{"compound": "OH-terminated α-cristobalite SiO₂(101) with 4.9 single Si-OH groups per nm²", "system": "band of the antisymmetric Mo-Cl stretch of Cl bonded to Mo (mixed with the skeletal bend at Mo bonded to two Cl, N and two O; one mode per cell) at the reacting site after the step O-MoOCl3* + NH3 → O-MoOCl2(NH2)* + HCl (earlier: MoOCl4 binds at O-H and loses Cl as HCl), lateral cell size 1.6 nm²", "method": "rev-vdW-DF2", "remark": "such values missed their lab check in r2SCAN+rVV10; the product may have lower forms; less sure, as it couples to atoms that were held", "harmonic normal-mode frequency [cm-1]": 297}